Calculated properties

PBE0-D3(BJ) gives gaseous WI2 a W-I distance (centre to ligand) of 2.595 Å, an intrinsic atomic orbital charge on the central W of 0.59 e and a Bader charge on the central W of 0.89 e.

PBE0-D3(BJ) gives gaseous WOI4 a W-I distance (centre to ligand) of 2.666 Å, a W-O distance (centre to ligand) of 1.66 Å, an intrinsic atomic orbital charge on the central W of 1.16 e and a Bader charge on the central W of 2.04 e.

PBE0-D3(BJ) gives gaseous WI a W-I distance (centre to ligand) of 2.604 Å, an intrinsic atomic orbital charge on the central W of 0.34 e and a Bader charge on the central W of 0.46 e.

PBE0-D3(BJ) gives gaseous WI6 a W-I distance (centre to ligand) of 2.678 Å, an intrinsic atomic orbital charge on the central W of 0.78 e and a Bader charge on the central W of 1.66 e.